1. RbKCdSn (space group Amm2): PET-OMat-S (machine-learned potential) Hill shear modulus 5.69 GPa, E$_{Hill}$ 14.69 GPa, isotropic Poisson ratio (VRH) 0.291, polycrystalline P-wave velocity 2.324 km s⁻¹, transverse sound velocity v$_{t}$ of the polycrystalline aggregate 1.261 km s⁻¹, Debye temperature from elastic constants 121.2 K